{"formula": "L10 VRh", "case": "point defect In_Rh, site fraction 1/16", "xc": "HSE", "electronic density of states near the Fermi level (within about 0.4 eV) [states/eV per atom]": 0.616}
{"formula": "RuO2", "sg": "P42/mnm", "case": "neutral H interstitial, 24-atom cell", "xc": "rev-vdW-DF2", "electronic density of states near the Fermi level (within about 0.4 eV) [states/eV per atom]": 0.625}